* HZO (space group P2₁/c, No. 14): rSCAN (remark: doubtful: it includes the strain energy of another functional's geometry) total-energy difference E − E_P4̄m2 11.91 meV/atom
* GaAlP₂ (space group R3m, No. 160): GFN1-xTB (tight binding) total-energy difference E − E_P4̄m2 3.17 meV/atom
* BeHgS₂ (space group I4̄2d, No. 122): WC (remark: doubtful: it includes the strain energy of another functional's geometry) total-energy difference E − E_P4̄m2 -52.06 meV/atom
* BeZnTe₂ (space group Pmn2₁, No. 31): rev-vdW-DF2 (remark: doubtful: it includes the strain energy of another functional's geometry) total-energy difference E − E_P4̄m2 -5.41 meV/atom
* MgCdSe2 (space group Pmc21): PET-OMAD-S+D3(BJ) (machine-learned potential) total-energy difference E − E_P4̄m2 -1.05 meV/atom